Simulation summary

formula  functional  remark  optical dielectric constant of the film's bulk crystal along the film normal
SiC2N4(100) (distorted by relaxation)/Nb(100)  r2SCAN+rVV10  this method missed its lab check  2.49